Simulation summary

Compound  Symmetry  System  Functional  Remark  Result
aluminum arsenide (AlAs)  -  neutral As self-interstitial (As(i)), 32-site supercell  PBEsol  doubtful: the moment doesn't fit the electron count, so bands are partly filled on this k-mesh  net spin moment of the cell 0.851 μB; largest spin moment on one atom 0.113 μB
LaPtPdGa2  Cmme  Au on the Pt site (Au(Pt)), 1 of 6 replaced  r2SCAN  -  lattice constant a 6.098 Å; lattice constant b 6.439 Å; lattice constant c 10.03 Å; mean distance from the doped site to its 5 nearest neighbours 2.623 Å; change in volume per atom 0.570 %
Cd4Se3Te  Amm2  neutral Cd monovacancy (V(Cd)) (next to 4 Se), relative to the pure elements, supercell of 32 atoms  r²SCAN+D4  doubtful: it includes the strain energy of another functional's geometry  formation energy 3.72 eV
Ca2PtP  -  (010)-oriented slab, with a thickness of about 9 Å, orientation given in the ordered crystal's own axes  PBEsol  -  lattice constant a 4.280 Å; lattice constant b 9.769 Å; mean distance to the nearest neighbour 2.628 Å; height between the outermost atoms 6.370 Å